DFT results

We ran SevenNet-0+D3(BJ) (machine-learned potential) on CsPbBr2Cl [P4/mmm] (+1.6% biaxial strain in the (100) plane, other dimensions held) and found that its energy relative to the unstrained cell is 3.568 meV/atom and its mean in-plane stress, positive in tension is 0.859 GPa. We ran DFT (PBEsol) on HfTiO4 [F-43m, no. 216] ((001) in-plane biaxial strain of +1%) and found that its energy relative to the unstrained cell is 0.967 meV/atom and its mean in-plane stress, positive in tension is 0.585 GPa. When TiHfPb2O6 [Pmm2, no. 25] ((001) in-plane biaxial strain of +1%) is calculated with r2SCAN meta-GGA, the energy relative to the unstrained cell is 1.833 meV/atom and the mean in-plane stress, positive in tension is 2.196 GPa. We ran r2SCAN meta-GGA on HgCd3S2Se2 [P3m1] (-1% biaxial strain in the (0001) plane) and found that its energy relative to the unstrained cell is 1.764 meV/atom and its mean in-plane stress, positive in tension is -0.902 GPa. We ran DFT (PBEsol) on In5P3Sb2 [Cm, no. 8] ((001) in-plane biaxial strain of +1.2%) and found that its energy relative to the unstrained cell is 2.211 meV/atom and its mean in-plane stress, positive in tension is 1.027 GPa. We ran PET-OMat-S (machine-learned potential) on PdPtGeSi [P2_1/m, no. 11] ((001) in-plane biaxial strain of -0.5%) and found that its energy relative to the unstrained cell is 0.496 meV/atom and its mean in-plane stress, positive in tension is -0.948 GPa. When InAg [P-6m2, no. 187] (under uniaxial strain of +1.5% in the [11-20] direction) is calculated with PET-MAD-S 1.6 (machine-learned potential), the energy relative to the unstrained cell is 0.400 meV/atom and the uniaxial stress, positive in tension is 0.400 GPa. We ran DFT (PBEsol) on In2PAs [Cm, no. 8] ((001) in-plane biaxial strain of -0.8%) and found that its energy relative to the unstrained cell is 1.372 meV/atom and its mean in-plane stress, positive in tension is -1.028 GPa. When rock-salt TaC [Fm-3m, no. 225] ((001) in-plane biaxial strain of -2.4%) is calculated with DFT (PBE) (remark: doubtful), the energy relative to the unstrained cell is 33.84 meV/atom. We ran MACE-MPA-0 (machine-learned potential) on Ni4PtCoFe4 [Pm, no. 6] ((001) in-plane biaxial strain of +4.5%) and found that its energy relative to the unstrained cell is 47.09 meV/atom and its mean in-plane stress, positive in tension is 12.60 GPa. When AlZr2 [I4/mcm, no. 140] ((001) in-plane biaxial strain of +0.5%) is calculated with SevenNet-l3i5 (machine-learned potential), the energy relative to the unstrained cell is 0.383 meV/atom and the mean in-plane stress, positive in tension is 0.587 GPa. When NiPtFe [P3m1, no. 156] (-1.5% biaxial strain parallel to (0001), zero out-of-plane strain) is calculated with EAM (force field), the energy relative to the unstrained cell is 7.462 meV/atom and the mean in-plane stress, positive in tension is -6.822 GPa. We ran GFN1-xTB (tight binding) on W4SeS7 [R3m, no. 160] ((0001) in-plane biaxial strain of +0.5%) and found that its energy relative to the unstrained cell is 0.616 meV/atom and its mean in-plane stress, positive in tension is 1.142 GPa. We ran rigid-ion Morse (force field) on SnSiO4 [Cmmm, no. 65] (under uniaxial strain of -0.5% in the [001] direction) and found that its energy relative to the unstrained cell is 0.241 meV/atom and its uniaxial stress, positive in tension is -1.550 GPa. We ran SevenNet-l3i5 (machine-learned potential) on AlGaInN3 [P3m1, no. 156] (under uniaxial strain of +1.2% in the [11-20] direction) and found that its energy relative to the unstrained cell is 1.155 meV/atom and its uniaxial stress, positive in tension is 2.413 GPa. When Dy2O2Te [I4/mmm] (+0.75% biaxial strain in the (001) plane) is calculated with CHGNet 0.3.0 (machine-learned potential), the energy relative to the unstrained cell is 1.160 meV/atom and the mean in-plane stress, positive in tension is 1.247 GPa.